DFT results

formula	symmetry	system	theory	remark	result
chalcopyrite AgInS2	I-42d, No. 122	sheared by +1.5% between the [100] and [001] axes	PBEsol	-	lowest zone-centre optic mode frequency (negative when imaginary) 33.59 cm-1
AuI	Cmme, No. 67	-	optB88-vdW	-	lowest zone-centre optic mode frequency (negative when imaginary) 31.52 cm-1
Ga3AlNAs3	P3m1, No. 156	-	r2SCAN	-	lowest zone-centre optic mode frequency (negative when imaginary) 51.31 cm-1
Cd3ZnS2Te2	R3m, No. 160	-	PBEsol	-	lowest zone-centre optic mode frequency (negative when imaginary) 24.64 cm-1
LaYPdGa	Amm2	-	MACE-MPA-0 (machine-learned potential)	doubtful: it relaxed to a cell whose proportions differ from the given one's by over 8%	lowest zone-centre optic mode frequency (negative when imaginary) 73.41 cm-1
Hf2NiSn3	R-3m, No. 166	same cell size and shape as Hf2NiAl3	HSE06	-	lowest zone-centre optic mode frequency (negative when imaginary) -41.77 cm-1
Cd2Sn2AsSb3	C2, No. 5	+1.5% uniaxial deformation along [100]	PBEsol	-	lowest zone-centre optic mode frequency (negative when imaginary) 33.39 cm-1
CsMg4As3	P4/mmm, No. 123	-	r2SCAN	-	lowest zone-centre optic mode frequency (negative when imaginary) 38.90 cm-1; average electronic part of the relative permittivity 6.390; polarization-averaged long-wavelength refractive index 2.528
Nb6NiAu	Pm-3	-	PBEsol	-	lowest zone-centre optic mode frequency (negative when imaginary) 99.24 cm-1
LiRuF6	P312, No. 149	(0001) biaxial strain, ε∥ = +2.4%, ε⊥ = 0	r2SCAN	-	lowest zone-centre optic mode frequency (negative when imaginary) 121.0 cm-1
ReNCl4	I4, No. 79	at a pressure of 6 GPa	r2SCAN+rVV10	-	lowest zone-centre optic mode frequency (negative when imaginary) 146.7 cm-1
Sc3In2GaN6	P3m1, No. 156	-	r2SCAN	-	lowest zone-centre optic mode frequency (negative when imaginary) 58.04 cm-1; average electronic part of the relative permittivity 6.256; polarization-averaged long-wavelength refractive index 2.501